First-principles data

Within HSE06 ΔSCF on r2SCAN+rVV10 geometries, an O atom (bonded to Mo, and to In of the surface; one of 2 alike) of intact adsorbed MoO2Cl2 on pristine InP(110) (adsorbed at an areal density of 0.68/nm²) (remark: not checked against measurements; less sure, as electrons probably drifted into a level that the hole pulls down) is found to have an EB(O 1s) − EB(O 1s, O bonded to Mo in MoO2Cl2 gas) of -2.64 eV.

One impact of a neutral 50 eV Ar atom on aminated monoclinic HfO2(001), with 3.8 bridging NH2 and 3.8 bridging OH per nm², after adding 3.8 HF per nm² (incident along the normal, on a line that passes 0.12 Å from F 0.3 Å above the top and 1.94 Å from Hf 0.8 Å below the top, slab at 0 K, depths below the host's highest atom, negative above it) was studied in r2SCAN molecular dynamics (remark: the total energy wasn't well conserved; one trajectory, not a mean), where its E_kin of the slab at 0.8 fs equals 0.00 eV, its E_kin of the slab at 5 fs equals 0.00 eV, its E_kin of the slab at 9.2 fs equals 0.00 eV, its E_kin of the slab at 13.4 fs equals 0.38 eV, its E_kin of the slab at 17.8 fs equals 8.63 eV and its E_kin of the slab at 18.8 fs equals 12.75 eV.

A gain peak (mostly the umbrella of CH3 bonded to Si) in the infrared difference spectrum (after less before, reacting groups only, field normal to the surface, 20 cm-1 line width) of the step O-H* + SiMe3(OMe) → O-SiMe2(OMe)* + CH4 on α-cristobalite SiO2(101) with 4.9 single silanols per nm² (1.6 nm² cell) was studied in r2SCAN+rVV10 (remark: not checked against measurements; the product may have lower forms), where its height-matched single-line IR intensity gained per simulation cell equals 41 km/mol.

an extra Li atom in amorphous Ta4N (relaxed from the largest voids, mean over sites) was studied in r2SCAN (remark: not checked against measurements; a learned potential made the glass), where its solution energy relative to bulk Li equals 0.34 eV.

Within RPBE on r2SCAN+rVV10 geometries, a zero-bias junction of FE Hf0.5Zr0.5O2(001) (Pca2_1) with Ti-terminated TiN(111) on both sides (8 cation planes thick, ordered alloy, rock-salt TiN strained to fit the film, single domain, polarization counted from cubic fluorite, with Al in place of all the outermost cations and 1/2 O removed for each outermost cation at its top interface, polarized away from the top interface) (remark: the same calculation in HSE06 missed its lab check; the film became distorted at an interface) is found to have an n-type SBH (polarization away from the interface) of 1.41 eV, a conduction-band offset from the electrode Fermi level (P toward the interface) of 0.30 eV, a p-type SBH (polarization away from the interface) of 2.73 eV and a p-type Schottky barrier with polarisation pointing towards the interface of 3.83 eV.

Within r2SCAN + Landauer transport, Sn substituting for Al at the Σ3 (111)[1-10] symmetric tilt grain boundary in CsCl-type RuAl (3.24 solutes per nm² of boundary) (remark: this method missed its lab check on pure metals' clean boundaries; may not be converged) is found to have a solute contribution to the specific grain boundary resistance of -0.4 fΩ m², an AR of 1.11 fΩ m², an average electron reflection coefficient of 60.5 % and a Landauer conductance per unit area of 0.5470 ×10¹⁵ S/m².

Within PBE0-D3(BJ) on r2SCAN+rVV10 geometries, the reaction Sn-O + CH3OH → Sn-OCH3 + H-O of one molecule with one Sn-O bond in SnO2 with an amorphous structure (single typical site: bond length 2.11 Å, Sn under attack with 6 O neighbors, departing O with 3 Sn neighbors and angles to the bond of 104° and 104°) (remark: the same calculation in r2SCAN+rVV10 missed its lab check on reaction energies; a learned potential made the glass; other bonds change too; the search is unsure in glasses with a metal; the molecule falls apart with no barrier; includes a lasting rearrangement of the glass) is found to have an energy of the product minus that of the free molecule plus the empty glass of 3.35 eV.

Within HSE06 ΔSCF on r2SCAN geometries, an In atom (neighbours O at 2.10, 2.11 and 2.19 Å; H at 1.87 and 1.91 Å; nearest metal In at 3.16 Å; 1.87 Å from the defect) at an O vacancy holding two H (charge 0; as two H on metals; the missing O was bonded to 4 In; nearest metals In at 2.1 Å, In at 2.2 Å, In at 2.4 Å, In at 2.9 Å and In at 3.9 Å) in amorphous In2O3 (remark: not checked against measurements; a learned potential made the glass) is found to have a ΔBE(In 3d) relative to the In mean in the defect-free film of 0.26 eV.